Formula	Space group	Theory	Remark	Energy of mixing from NaKCl2 and NaKH2 in the P4/mmm structure [meV/atom]
tetragonal ClH₃K₂Na₂	I4/mmm, tetragonal	PBE	doubtful: it includes the strain energy of another functional's geometry	40.98